ZrRuSi2 in Pmc21, (010) facet, 14.1 Å thick by PBE -> E_vac − EF 2.93 eV
lead, film with its surfaces parallel to the (001) planes, ~7 Å thick, outermost Pb replaced by Ge by BLYP -> E_vac − EF 3.98 eV
TiCrO2Cl2, atomically thin sheet by PBEsol (remark: doubtful) -> E_vac − EF 4.61 eV
nickel trialuminide in C2/m, (010) facet, 5.6 Å thick by r2SCAN -> E_vac − EF 4.44 eV
ScVB2 in P21/m, (010) facet, 6.1 Å thick by PBE -> E_vac − EF 3.64 eV
PdAl2 in Fm-3m, (111) facet, 10.3 Å thick by PBE -> E_vac − EF 4.18 eV
Ti3Nb in I4/mmm, (100) facet, 8.0 Å thick by PBEsol -> E_vac − EF 4.11 eV
SrPtIn2 in Cmcm, (001) facet, 16.0 Å thick by PBEsol -> E_vac − EF 3.68 eV
MoSiC2 in P63mc, (11-20) facet, 4.7 Å thick by rev-vdW-DF2 -> E_vac − EF 4.90 eV
CoNiAl2 in P4/mmm, (110) surface, 8.2 Å film by PBE -> E_vac − EF 4.80 eV
Pt2GeSi, film with its surfaces parallel to the (100) planes, thickness ≈ 8 Å, indexed as {110} in the underlying tetragonal cell, Sn substituted for the outermost Ge by RPBE -> E_vac − EF 4.09 eV
CoNiSi4 in R-3m, (11-20) facet, 7.5 Å thick by r2SCAN -> E_vac − EF 5.07 eV
RhPd2, (0001) film, about 14 Å thick ({111} on the underlying cubic axes) by PBE -> E_vac − EF 5.08 eV
C40 tantalum digermanide, (0001) facet, 11.2 Å thick by PBE -> E_vac − EF 4.30 eV
CrPI in R3m, sheet, 3 layers by rev-vdW-DF2 (remark: doubtful) -> E_vac − EF 4.59 eV
molybdenum, (001) facet, 9.4 Å thick by WC -> E_vac − EF 3.93 eV; vs experiment: work function = 4.5 eV (single crystal, (001) face, thermionic emission)
B20 NiSi in P213, (001) surface, 8.9 Å film by r2SCAN -> E_vac − EF 4.80 eV; vs experiment: NiSi (Pnma): work function = 4.82 eV
MnFe6 in C2/m, (100) surface, 4.4 Å film by PBEsol -> E_vac − EF 4.36 eV
layered lithium cobalt oxide, (11-20) facet, 8.4 Å thick by PBE -> E_vac − EF 4.27 eV; vs experiment: LiCoO2 (R-3m): work function = 4.36 eV (p-type)
PdAuSn2 in P-3m1, (10-10) facet, 10.8 Å thick by PBE -> E_vac − EF 4.24 eV
FeCo2Pd2 in C2/m, (001) surface, 10.4 Å film by LDA -> E_vac − EF 4.80 eV
Nb2AsP in Imm2, (010) facet, 5.1 Å thick by PBE -> E_vac − EF 4.38 eV
ZrTaCN in R3m, (11-20) facet, 9.6 Å thick by PBE -> E_vac − EF 3.31 eV
VNbCN in P3m1, (11-20) facet, 5.8 Å thick by PBE -> E_vac − EF 3.95 eV